crystal & space group & method & calculated energy gap [eV] & lab value \\
\hline
AgAlSnSe4 & I-4 & HSE06 & 2.1 & AgAlSnSe4 (tetragonal): band gap 1.85 eV \\
monoclinic Na$_3$InCr$_2$S$_6$ & C2/m, monoclinic & HSE06 & 2.7 & - \\
orthorhombic HfZrO$_4$ (HZO) & Cmmm, orthorhombic & HSE06 & 5.3 & - \\
tetragonal CrNi$_{15}$Sb$_4$ & P4/mmm, tetragonal & r2SCAN & 0.0 & - \\
tetragonal ZnSnBi$_2$ & I$\bar{4}$2d, tetragonal & HSE06 & 0.0 & - \\
Ba6OSe3S2 & C2/m & HSE06 & 2.8 & - \\
tetragonal FePt$_2$Au & P4/mmm, tetragonal & r2SCAN & 0.0 & - \\
tetragonal WFePd$_{14}$ & P4/mmm, tetragonal & r2SCAN & 0.0 & - \\
cobaltarthurite (CoFe$_2$(AsO$_4$)$_2$(OH)$_2$·4H$_2$O) & - & HSE06 & 3.0 & - \\
trigonal CaSn(PO$_4$)$_2$ & P$\bar{3}$, trigonal & HSE06 & 5.8 & - \\
tetragonal SrCoN & P4$_2$/mmc, tetragonal & HSE06 & 0.6 & - \\
tetragonal NiPdIO$_6$ & P4$_2$nm, tetragonal & HSE06 & 0.0 & - \\
KPaTiO5 & C2/c & r2SCAN & 3.7 & - \\
monoclinic KYGe$_2$O$_6$ & C2/c, monoclinic & HSE06 & 5.5 & - \\
Mn4ZnInN2 & P-6m2 & r2SCAN & 0.0 & - \\
monoclinic Cs$_2$YNpS$_4$ & P2/m, monoclinic & r2SCAN+rVV10 & 0.9 & - \\
Tl3USb3S8 & R-3m & HSE06 & 0.8 & - \\
monoclinic PdF$_5$ & C2/c, monoclinic & HSE06 & 1.4 & - \\
Y2Pt2S7 & Fd-3m & HSE06 & 1.1 & - \\
tetragonal Tl$_2$VCl$_5$ & P4/mmm, tetragonal & HSE06 & 2.9 & - \\
Ba2Mg7F18 & P-1 & r2SCAN & 8.3 & - \\
tetragonal AgAlBr$_4$ (silver tetrabromoaluminate) & P$\bar{4}$2c, tetragonal & HSE06 & 4.4 & - \\
triclinic Cs$_4$TcSiS$_6$ & P1, triclinic & HSE06 & 2.0 & - \\
Cs4Rb2BiSb & P-6m2 & r2SCAN+rVV10 & 0.3 & - \\
orthorhombic CePtSn & Pnma, orthorhombic & r2SCAN & 0.0 & - \\
tetragonal PdRhGeO$_6$ & P4$_2$nm, tetragonal & r2SCAN & 0.2 & - \\
tetragonal FePdSi & P4/nmm, tetragonal & HSE06 & 0.0 & - \\
tetragonal Sr$_2$Rh$_4$InGa$_3$ & P$\bar{4}$m2, tetragonal & r2SCAN & 0.0 & - \\
monoclinic La$_4$CoRu & P2$_1$/c, monoclinic & r2SCAN & 0.0 & - \\
KMgAuTe2 & Cmme & HSE06 & 2.6 & - \\
tetragonal TiPdAg$_2$ & P4mm, tetragonal & r2SCAN & 0.0 & - \\
tetragonal PbVO$_3$ & P4mm, tetragonal & HSE06 & 3.2 & - \\